Simulation summary

## Pt2Pd3Fe4 in Imm2
HISS results
remark: doubtful: it includes the strain energy of another functional's geometry
mixing enthalpy with respect to I4/mmm Fe4Pd5 and I4/mmm Fe4Pt5: -44.88 meV atom⁻¹

## Pt3Pd2Fe4 in Fmm2
EAM (force field) results
remark: doubtful: the cell and its end members may not have kept one structure
mixing enthalpy with respect to I4/mmm Fe4Pd5 and I4/mmm Fe4Pt5: 21.36 meV atom⁻¹